Calculated properties

crystal & space group & system & theory & result \\
\hline
CaMnF$_{6}$ & R$\bar{3}$, rhombohedral & [0001] axis strained uniaxially by -4.5% & HISS & minimum optical phonon frequency ω$_{min}$ at the Γ point (imaginary modes negative) 39.11 1/cm \\
TiMoRu3Co3 & P-4m2 & - & HSE06 & density of states within about 0.2 eV of the Fermi energy 0.568 states/eV per atom \\